Sr3(BO3)As (space group P6_3/mmc), holes; HSE06 with spin–orbit coupling; highest power factor over relaxation time (900 K) 50 ×10¹⁰ W/(m K² s)
vacancy-ordered double perovskite Cs2PtBr6 (space group Fm-3m), holes; HSE06 with spin–orbit coupling; highest power factor over relaxation time (300 K) 16 ×10¹⁰ W/(m K² s); highest power factor over relaxation time (600 K) 32 ×10¹⁰ W/(m K² s); highest power factor over relaxation time (900 K) 37 ×10¹⁰ W/(m K² s)
barium hexafluoroplumbate(IV) (space group R-3), holes; HSE06 with spin–orbit coupling (remark: The holes are so heavy that they may hop rather than move in bands, which the calculation assumes); highest power factor over relaxation time (300 K) 23 ×10¹⁰ W/(m K² s); highest power factor over relaxation time (600 K) 24 ×10¹⁰ W/(m K² s); highest power factor over relaxation time (900 K) 24 ×10¹⁰ W/(m K² s)